First-principles data

- tetragonal PuTa4O12 (I4/mmm): r²SCAN formation energy -3.13 eV per atom
- monoclinic Ca3Cu2Ga4 (C2/m): r²SCAN V/N 20.4 Å³/atom
- Ni5CuAl2 (I4/mmm): r²SCAN imaginary part of the dielectric constant due to interband transitions at 0.5 eV 42, imaginary part of the dielectric constant due to interband transitions at 0.75 eV 42, imaginary part of the dielectric constant due to interband transitions at 1 eV 55, imaginary part of the dielectric constant due to interband transitions at 1.25 eV 52, imaginary part of the dielectric constant due to interband transitions at 1.5 eV 40, imaginary part of the dielectric constant due to interband transitions at 2 eV 23
- Pu2NSCl2 (Pmc21): r2SCAN+rVV10 V/N 22.6 Å³/atom
- triclinic CrTi2V3(PO4)6 (P1): r2SCAN+U Vzz(Cr) 1.10 ×10²¹ V/m², chromium electric field gradient (EFG) asymmetry parameter 0.75, modulus of the chromium nuclear quadrupole coupling e²Qq/h 3.99 MHz, highest zero-field quadrupole resonance frequency of the Cr nuclei 2.17 MHz
- orthorhombic CuInSb2Se5 (Cmc21): r2SCAN+rVV10 shifted to the HSE06 gap calculated E_onset − Eg 0.41 eV, E_onset (direct absorption, α = 10/μm) 1.83 eV, optical absorption coefficient for vertical transitions at a wavelength of 589 nm 30 per μm, limiting efficiency of a 0.5-micrometre-thick solar cell based on the direct absorption spectrum 20.4 %
- RbNaYCl5 (C2/c): r²SCAN r2SCAN gap without SOC 5.35 eV
- rhombohedral SrSiF6 (R-3m): r²SCAN Vzz(Sr) 0.61 ×10²¹ V/m², strontium electric field gradient (EFG) asymmetry parameter 0.00, modulus of the strontium nuclear quadrupole coupling e²Qq/h 4.46 MHz, highest zero-field quadrupole resonance frequency of the Sr nuclei 0.744 MHz, Vzz(Si) -0.27 ×10²¹ V/m², silicon electric field gradient (EFG) asymmetry parameter 0.00
- rhombohedral Ti4Co3 (R-3): r²SCAN avg. Bader vol. (Ti) 10.9 Å3, avg. Bader vol. (Co) 17.9 Å3
- trigonal CsBaBiCl6 (P-31c): r2SCAN+rVV10 calculated electronic band gap 4.77 eV
- rhombohedral Ba2PdZn6Al (R-3m): r²SCAN Vzz(Ba) -7.72 ×10²¹ V/m², barium electric field gradient (EFG) asymmetry parameter 0.00, modulus of the barium nuclear quadrupole coupling e²Qq/h 44.0 MHz, highest zero-field quadrupole resonance frequency of the Ba nuclei 22.0 MHz, Vzz(Pd) 2.33 ×10²¹ V/m², palladium electric field gradient (EFG) asymmetry parameter 0.00
- sidorenkite (Na3Mn(CO3)(PO4)): r2SCAN+U electron effective mass me* at 23° from a 0.56 mₑ, effective mass of electrons along the crystallographic b axis 0.57 mₑ, electron m* at 7° relative to [101] 0.61 mₑ
- TlYSiS4 (P212121): r2SCAN+rVV10 DOS-weighted average of E − E_VBM over occupied S 3p states -1.93 eV
- Ta3WMo8 (Immm): r²SCAN (remark: metallic, and in good metals electrons carry most of the heat) B/G 2.24, longitudinal speed of sound 5.71 km/s, shear wave velocity 3.02 km/s, average sound speed v_avg 3.38 km/s, Debye temperature 398 K, minimum lattice thermal conductivity 1.0 W/m-K
- orthorhombic CaCoNi (Imma): r²SCAN calculated electronic band gap 0.00 eV
- orthorhombic Ti2CuZn3 (Fmmm): r²SCAN magnetic moment per atom 0.30 μB per atom
- monoclinic VTeSe4 (C2/m): r2SCAN+rVV10 average Bader charge of V 1.43 e, average Bader charge of Te 0.91 e, average Bader charge of Se -0.58 e
- monoclinic TcICl3 (Cc): r2SCAN+rVV10 avg. Bader vol. (Tc) 13.4 Å3, avg. Bader vol. (I) 42.3 Å3, avg. Bader vol. (Cl) 28.3 Å3
- tetragonal SrLa4Se5 (I4/mmm): r2SCAN+rVV10 per-atom electron population of the occupied La(5d) states 2.1, per-atom electron population of the occupied La(4f) states 0.2, EF-referenced center of mass of the occupied La 4f partial DOS -2.32 eV, per-atom electron population of the occupied Se(4p) states 4.6, EF-referenced center of mass of the occupied Se 4p partial DOS -4.36 eV
- ScAgGe (P-62m): r²SCAN g(EF) 0.15 per eV per atom
- monoclinic P2Se (C2/m): r2SCAN+rVV10 energy spacing of the two uppermost valence bands 1.04 eV
- monoclinic Rb3DyY2Se6 (C2/m): r2SCAN+rVV10 conduction-band effective mass 0.53 mₑ
- tetragonal HfNiAl2 (P4/mmm): r²SCAN formation energy -0.55 eV per atom
- double perovskite LiPr2OsO6: r²SCAN (remark: 4f levels left out; 4f moments left out) first-order pressure coefficient of the electronic gap -18.5 meV/GPa, calculated change in band gap per unit volumetric strain 2.10 eV, calculated dE_g^dir/d ln V 2.10 eV, d ln μ/d ln V of the magnetic moment μ 0.14, bulk modulus of elasticity 114 GPa